w-Al0.67Sc0.33N(0001) capacitor (Mo(110) electrodes, shorted, V = 0), 8 cation planes thick, ordered alloy with zigzag chains of the rarer cation, bcc Mo strained to fit the film, abrupt single-domain model, with 1/3 H added for each outermost cation at its top interface, polarized away from the top interface, at the interface that the polarization points toward
functional: r2SCAN+rVV10
remark: not checked against measurements
areal density of contacts from the film's Sc to the electrode's Mo: 16.9 per nm²
shortest length of contacts from the film's Sc to the electrode's Mo: 2.78 Å
mean length of contacts from the film's Sc to the electrode's Mo: 3.47 Å